First-principles data

Q: What does DFT (r2SCAN) give for Ag substituting for Cu at the coincidence interface of Al-terminated θ-CuAl2(001) with TiN(001) (most stable site, one solute atom per 0.72 nm², matched at 1:4 surface cells, rotated by 0°, TiN strained by 0.3% and 0.3%) (remark: an idealized interface, with no sites tried inside the TiN)?
A: The shortest Ag-Al distance from the solute is 2.52 Å, the shortest Ag-Cu distance from the solute is 2.58 Å, the shortest Ag-Ti distance from the solute is 3.28 Å and the Voronoi volume of the Ag solute is 14.3 Å³.